According to r²SCAN+rVV10, a Se atom (bonded to 3 Ru of the surface) of reacted H2Se (split into Se (on Ru) and 2 × H (on Ru)) on bare Ru(0001) (coverage 0.99 per nm²) (remark: other products may be lower) has a shortest bond length Se-Ru (to the surface) of 2.43 Å, a longest bond length Se-Ru (to the surface) of 2.45 Å and a height above the adsorbate-free surface's top heavy atom of 1.9 Å.